We ran BEEF-vdW on magnesium substituting for indium (next to 1 As and 3 Sb) in trigonal InAlAsSb (space group P3m1) (1 in every 8 substituted) (remark: doubtful: the moment doesn't fit the electron count, so bands are partly filled on this k-mesh) and found that its net spin moment of the cell is 0.665 μB and its largest spin moment on one atom is 0.065 μB. We ran LDA on a (100)-oriented CrB-type manganese monoboride surface (8.7 Å thick layer) and found that its density of states within about 0.2 eV of the Fermi level is 0.924 states/eV per atom, its spin polarisation near the Fermi level is 0.62 % and its largest spin moment on one atom is 2.852 μB. We ran LDA on a (110)-oriented cubic Ba2CaSeO6 surface (space group Fm-3m) (11.5 Å thick layer) and found that its ionization potential is 5.27 eV. When the (11-20) surface of InGa4P4As (space group R3m) (7.9 Å film) is calculated with r2SCAN, the surface energy is 0.77 J/m². When orthorhombic Cd4HgS3Se2 (space group Imm2) is calculated with HSE06, the volume is 27.0 Å³ per atom. We ran LDA on a neutral antimony-on-tellurium antisite defect (site 3 of 8) in trigonal Bi2Sb4SeTe8 (space group P3m1) (45 atoms per supercell, pure elements as reference) and found that its defect formation energy is 0.77 eV. When cubic NaCaP (space group F-43m) is calculated with optB88-vdW (remark: doubtful), the hole mass (harmonic mean over directions) is 3.226 m_e. When the (100) surface of InAl4P2As3 (space group Imm2) (4.0 Å film) is calculated with r2SCAN, the ionization potential is 5.40 eV.